Computed values

We ran r2SCAN + defect scattering theory on Cl at a vacancy of Nb near Nb on Al's site in Nb3Al in Pm-3n (remark: not checked against measurements; the lattice has imaginary phonons in one or more functionals; may not be converged with the cell's size; may depend on the cell's size) and found that its specific residual resistivity (dilute limit) is 55.8 μΩ cm per at.%.